Simulation summary

Formula & Space group & Case & Functional & Remark & Highest optical phonon frequency at Γ [cm^-1] \\
\hline
NbCoSi & F$\bar{4}$3m, No. 216 & at the lattice parameters of MoCoSi & DFT (PBEsol) & without LO-TO splitting & 365 \\
SbN3 & R3 & - & DFT (PBEsol) & without LO-TO splitting & 899 \\
Sr$_4$Bi$_2$Se & I4/mmm, No. 139 & - & DFT (r2SCAN) & without LO-TO splitting & 260 \\
TiCrAs$_2$ & Pmc2$_1$, No. 26 & - & PET-OMat-S (machine-learned potential) & without LO-TO splitting & 303 \\
Ba$_2$TiSnO$_6$ & P4/mmm, No. 123 & - & DFT (PBEsol) & without LO-TO splitting & 687 \\
PbH$_3$Br & Cmc2$_1$, No. 36 & - & r2SCAN+D3(BJ) & without LO-TO splitting & 1896 \\
HfWV2C4 & C2/m & - & DFT (PBEsol) & without LO-TO splitting & 707 \\
La$_2$Si$_2$O$_7$ & C2/m, No. 12 & - & MACE-MPA-0 (machine-learned potential) & without LO-TO splitting & 991 \\